Simulation summary

r²SCAN + transition-state theory run on interstitial H in amorphous InGaZnO4 (cooled at 270 K/ps), 168-atom sample no. 6 (remark: a learned potential made the glass; not checked against measurements) finished: ratio of the proton's diffusivity to the deuteron's (at 100 °C) = 2.0, ratio of the proton's diffusivity to the deuteron's (at 200 °C) = 1.7, ratio of the proton's diffusivity to the deuteron's (at 300 °C) = 1.6, ratio of the proton's diffusivity to the deuteron's (at 400 °C) = 1.5